Calculated properties

We ran revPBE+D3(BJ) on ZnSnN2 (P3m1) and found that its volume is 13.7 Å^3/atom.
When TiMoPt₃Co₃ (No. 115) (on the lattice of TiMoRu3Co3) is calculated with revTPSS, the net spin moment is 0.18 μB per atom.